First-principles data

Compound  Symmetry  System  Functional  Computed band gap [eV]  measured
KTlTe2  I4/mcm  -  HSE06  0.61  -
PdAu3Tl2Sb2  Pm  -  PBEsol  0.00  -
K2CdZnSb2  Pmma  -  HSE06  1.01  -
cesium hydride  Pm-3m  -  HSE06  3.65  CsH (Fm-3m): band gap 4.4 eV (at zero pressure)
KAgZnS2  I-4m2  -  DD-r²SCANH with spin-orbit coupling  2.45  -
RbSc3Te5  C2/m  non-spin-polarized  r²SCAN+rVV10  0.43  -
La2O2Te  I4/mmm  -  DD-r²SCANH with spin-orbit coupling  3.11  -
LiAlW2O8  P-4m2  -  r2SCAN  4.52  -
CaSn2O5  Cmcm  -  r2SCAN  2.28  -
barium imide  Pnma  -  DD-RSH-CAM with spin-orbit coupling  3.31  -
La3Th  R-3m  -  r2SCAN  0.00  -
RbNaGe2I6  R3  -  HSE06  2.51  -
Na4PbSb2  R-3m  -  HSE06  0.76  -
Li2CdGeTe4  I-42m  -  r²SCAN+rVV10  1.08  -
LaHfNS2  Pnma  -  HSE06  1.56  -
MnGeP2  I-42d  -  HSE06  1.81  -